DFT results

[PBEsol] tetragonal Ba2In5Ga3 [#115], neutral Ga self-interstitial, 30-site supercell: near-Fermi-level density of states (DOS, window half-width ≈ 0.4 eV) = 0.363 states/eV per atom